First-principles data

At the HSE06 level, WFeIr6 (space group P4/mmm) shows a density of states N(E) averaged over approximately E_F ± 0.4 eV of 0.418 states/eV per atom and a maximum local spin moment of 3.732 Bohr magnetons.
According to HSE06, the (100) LaAuN surface (space group P4/nmm) (3.6 Å slab) has a calculated band gap E_g of 0.0 eV.
At the r2SCAN level, a neutral C vacancy (site 1 of 2) in Lu4B3C4 (space group P2/m) (44-atom cell, from the pure elements) (remark: doubtful: it includes the strain energy of another functional's geometry) shows a defect formation enthalpy ΔH_f of 1.3 eV.
According to optPBE-vdW, the (10-10) La3Pd2NiSn3 surface (space group P-62m) (19.7 Å slab) has a density of states N(E) averaged over approximately E_F ± 0.2 eV of 0.464 states/eV per atom.